Computed values

Crystal	Symmetry	Functional	Result
TlIn2NpBr6 (thallium indium neptunium bromide)	R3	r2SCAN+rVV10	minimum neptunium–bromine bond distance d_min 2.88 Å; minimum indium–bromine bond distance d_min 3.13 Å; minimum thallium–bromine bond distance d_min 3.21 Å
La2RhPd3As4 (lanthanum rhodium palladium arsenide)	P-4m2	r2SCAN	absorptive part of the interband relative permittivity at 3 eV 10; absorptive part of the interband relative permittivity at 5 eV 7.9
C4H5O3F3	P-1	r2SCAN+rVV10	formation energy from the elements -0.99 eV per atom
K2Y2ZrSe6 (potassium yttrium zirconium selenide)	C2/m	r2SCAN + SOC	spin-orbit-induced spin splitting in the valence band 0.00 meV; linear spin-splitting coefficient for holes 0.00 eV Å; conduction-band spin splitting 0.00 meV; conduction-band spin-splitting coefficient α 0.00 eV Å
PtCuZn3 intermetallic	C2/c	r2SCAN	CIE 1976 lightness 83; color coordinate a* 4; CIELAB b* 9; metric chroma C*_ab 10
Ti3Ni5 intermetallic	Ibam	r2SCAN	CIE 1976 lightness 79; color coordinate a* 1; CIELAB b* -3; metric chroma C*_ab 3
Pd6CuTe	C2/m	r2SCAN	mean atoms-in-molecules (AIM) charge on Pd -0.11 e; mean atoms-in-molecules (AIM) charge on Cu 0.28 e; mean atoms-in-molecules (AIM) charge on Te 0.40 e
NaCa2InF8	Pmmm	r2SCAN + SOC	spin-orbit-induced spin splitting in the valence band 0.00 meV; linear spin-splitting coefficient for holes 0.00 eV Å; conduction-band spin splitting 0.00 meV; conduction-band spin-splitting coefficient α 0.00 eV Å